crystal, symmetry, system, theory, remark, isotropic ⁷⁵As hyperfine coupling a [MHz], axial ⁷⁵As hyperfine coupling b (A∥ = a + 2b) [MHz]
zinc-blende gallium arsenide, #216, "Ga vacancy paired with Sn on the Ga site, charge 0, spin 1, about Cs symmetry, nucleus: As with 4 Ga at 2.45 to 2.48 Å, 4.1 Å from the atom with the most spin, mean of 2 alike", PBEsol on HSE06 geometries, probably depends on the cell's size; the isotropic part lacks core polarization; in a test radical the isotropic part was over 25% off the all-electron value, 6.12, 8.07